LDA on r2SCAN+rVV10 geometries gives a free-standing Hf0.5Zr0.5O2 slab (parent phase: monoclinic P21/c, orientation: (-111), cation layers: 6) (Hf and Zr in alternate planes, with 2 H2O taken up on each face, doped with 1 Ti for Hf per 44 Å² cell, dopants in the second cation layer at the face with the higher vacuum level before doping) (remark: not checked against measurements) an energy to dissolve rutile TiO2 in the host and precipitate monoclinic HfO2 of 0.314 eV per Ti.